DFT results

formula  space group  functional  average volume per atom [Å³/atom]
monoclinic KTcO5P  Cm  r²SCAN  15.0
tetragonal Ir2NaAs2  I4/mmm  r2SCAN+rVV10  19.4
LiNiPtGe  Pmmm  r²SCAN  12.6
orthorhombic BiTe2S  Cmcm  optB86b-vdW  28.1
cubic Ni7As  Fm-3m  PBE  11.2
hexagonal NpPdTe  P6_3/mmc  PBE  23.5
trigonal Mg2Li4P2Te  P3m1  r2SCANh  19.3
cubic VNiCs2F6  Fm-3m  r2SCAN+U  15.2
orthorhombic MgNa5SiAs  Pmmn  PBE  24.8
monoclinic FeNiLiF6  C2/m  PBE  11.4
tetragonal Pb3Ni2Ca12  I4/mmm  r²SCAN  30.8
cubic Al4RhMn3  Im-3m  r²SCAN  13.8